DFT results

[a calculation of effective masses (r2SCAN on HSE06's structure, without spin-orbit coupling)] ScLuK₂S₄ in P2/m, monoclinic: hole effective mass in the lightest direction = 0.56 m_e, largest principal effective mass of holes = 4.69 m_e, splitting between the top two valence bands at the VBM = 0.00 eV, smallest vertical gap to the next band up among states near the conduction band edge = 0.03 eV, minimum splitting between the top two valence bands near the VBM = 0.00 eV, mean m* of the heavier charge carrier (r²SCAN) = 0.80 m_e